First-principles data

| formula | symmetry | method | net spin moment [Bohr magnetons per atom] |
|---|---|---|---|
| GeHF3 | R3m | rev-vdW-DF2 | 0.00 |
| lanthanum tantalum oxide LaTa$_{2}$O$_{6}$ | No. 225 | r2SCAN | 0.00 |
| cobalt hafnium nitride CoHfN | No. 129 | r2SCAN | 0.57 |
| RbAuTe | Pmma | r2SCAN+rVV10 | 0.00 |